Computed values

crystal  space group  case  method  remark  result  observed
Fe  Fm-3m  at a pressure of 5 GPa  r²SCAN  doubtful  computed band gap 0.00 eV  Fe (Im-3m) at ambient pressure: band gap = 0 eV (a metal, no gap)
Ni3Zn3Si (nickel zinc silicide)  R-3m  -  HSE06  -  min. optical phonon freq. at Γ (imag. as negative) 60.49 cm^-1  -
ordered PbSe0.6Te0.4  Immm  -  WC  -  computed band gap 0.31 eV  -
Sr2NiO2F2  I4/mmm  -  BLYP+SOC  -  density of electronic states g(E) within roughly 0.2 eV on either side of the Fermi level 0.358 states/eV per atom; maximum local spin moment 0.578 μB; max. abs. orbital moment on a single atom 0.084 μB  -
ordered Y3Al0.5Ga0.5N  Fm-3m  shear strain of +2.25% between the [110] and [001] directions  LDA  -  density of electronic states g(E) within roughly 0.2 eV on either side of the Fermi level 0.359 states/eV per atom; strain energy 2.108 meV/atom; shear component of the stress tensor 1.486 GPa  -
Nb-Rh-Zn compound NbRh2Zn  P4/mmm  -  r²SCAN  -  mean atomic volume 14.5 Å3/atom  -
Ti-Ni-Ir-Al compound TiNiIrAl  F-43m  at a pressure of 8 GPa  SCAN  -  mean atomic volume 12.8 Å3/atom  -
VWRhPt  Pmmm  +1.5% shear strain between [100] and [001]  r²SCAN  -  density of electronic states g(E) within roughly 0.2 eV on either side of the Fermi level 0.517 states/eV per atom; mean Fermi speed 5.995 10⁵ m/s; strain energy 1.828 meV/atom; shear component of the stress tensor 2.735 GPa  -